Formula, Symmetry, Functional, Remark, Result
MgCdZn4Se4STe, "P1, No. 1", r2SCAN meta-GGA, -, volumetric mass density 4.904 g/cm³; ⟨dNN⟩ 2.451 angstrom; unit-cell edge length a 6.720 angstrom; b-axis lattice constant 7.118 angstrom; c lattice constant 7.136 angstrom; average distance between Mg and its 4 nearest neighbours 2.592 angstrom
ordered Ga0.8Al0.2P0.4Sb0.6, "Cm, No. 8", rev-vdW-DF2, doubtful, average electron effective mass 0.05 m0